Calculated properties

Compound; Space group; Case; observed; Theory; Remark; Electron effective mass [m_e]
NaLiZnS₂; P3m1, trigonal; ε_biax = +0.75% in the (0001) plane; -; hybrid DFT (HSE06); -; 0.23
BaMg2Si2O7; C2/c; -2% uniaxial strain along [100]; -; DFT (r2SCAN); -; 0.43
Mg₂Sc₃AlO₈; R-3m, rhombohedral; -; -; DFT-PBEsol; -; 1.00
ordered Cd₀.₂₅Hg₀.₅Zn₀.₂₅S; Ama2, orthorhombic; -; -; DFT-PBEsol; doubtful: the gap is so narrow that the bands may be inverted; 0.04
BaGa₂Al₂O₇; R32, rhombohedral; -; -; N12; -; 0.49
Ni₂CrTaO₆; R3, rhombohedral; -; -; OFR2; doubtful; 3.11
MgSn₅O₆; P4mm, tetragonal; -; -; DFT (r2SCAN); -; 0.37
Ca₂AuO₂Cl; R-3m, rhombohedral; ε_biax = +1% in the (0001) plane; -; DFT (LDA); -; 0.50
Cs₃AlF₆; I4/m, tetragonal; -; -; rev-vdW-DF2; -; 0.42
C18H8N4O2; C2/m; at 4 GPa; -; DFT (r2SCAN); doubtful; 1.57
C₈H₁₄O₄; P1, triclinic; -; -; HSE06+D3(BJ); doubtful; 6.00
PbTeO3; P21/c; -; -; DFT-PBEsol; -; 0.69
Ba₂PbZr₃O₉; C2, monoclinic; ε_biax = +1.2% in the (100) plane; -; DFT (r2SCAN); -; 0.67
C₁₀H₂I₂O₂S₂; P2₁/c, monoclinic; at 1.5 GPa; -; MS-PBEl; doubtful; 2.75
C₈H₇SbS₂; P2₁, monoclinic; -; -; r²SCAN+rVV10; -; 1.15
Ba₂ScBiO₆; R-3, rhombohedral; -; -; DFT (r2SCAN); -; 0.53
Mg₂Al₂Se₅; P-3m1, trigonal; -; -; DFT (LDA); -; 0.18
CsK₂MnO₄; I-42m, tetragonal; -; -; DFT (r2SCAN); -; 2.73
RaO; P6₃/mmc, hexagonal; -; -; DFT (r2SCAN); -; 0.26
LaSb2O4Cl; P4/mmm; -; -; DFT-PBEsol; -; 0.27
TaCoSi; F-43m, cubic; -; -; DFT (LDA); -; 1.45
Ga₂BPAs₂; Imm2, orthorhombic; -; -; rSCAN; -; 0.30
CdAs₂; I4₁22, tetragonal; ε_biax = -0.8% in the (100) plane; unstrained CdAs2 (I4122): electron mass 0.2 m_e; DFT (r2SCAN); -; 0.11
SrPdAs₂O₆; R3m, rhombohedral; -; -; DFT-PBEsol; -; 0.93
Cu2ZnSiS4; Pmn21; +1.5% uniaxial strain along [010]; -; DFT (r2SCAN); -; 0.25
fcc Ar; -; -; electron mass 0.45 m_e (solid, from Wannier series of CH3I impurity, impurity exciton spectra); HSE06+D3; -; 0.61
ordered Cd₀.₅Zn₀.₅S₀.₅Se₀.₅; R3m, rhombohedral; sheared by +2.25% between the [1-100] and [0001] axes; -; DFT (r2SCAN); -; 0.14
PbMn₂F₆; P-31m, trigonal; in the unit cell of PbCo₂F₆; -; WC; -; 0.62
ordered LiMg₀.₅Cd₀.₅Sb; P-4m2, tetragonal; -; -; hybrid DFT (HSE06); doubtful; 0.29
NaScAg2Cl6; R3; at 6 GPa; -; HLE17; doubtful; 4.89
MgGeO₃; Pbca, orthorhombic; ε_biax = -0.75% in the (001) plane; -; hybrid DFT (HSE06); -; 0.39
GeSi₅; P-3m1, trigonal; uniaxial [0001] strain of -2%; -; DFT (LDA); doubtful: the gap is so narrow that the bands may be inverted; 0.29